First-principles data

Crystal; Space group; Theory; States at the Fermi level [per eV per atom]
Ag5Ba3; Cmcm; DFT-r2SCAN; 0.45
Pt3Nd7; P63mc; DFT-r2SCAN; 1.09